DFT (r2SCAN) run on (100) tetragonal SrTe2 surface [I4/mcm], 13.8 Å film finished: E_vac − E_CBM = 3.7 eV
DFT (PBEsol) run on MoTe2, sheet finished: E_vac − E_CBM = 3.7 eV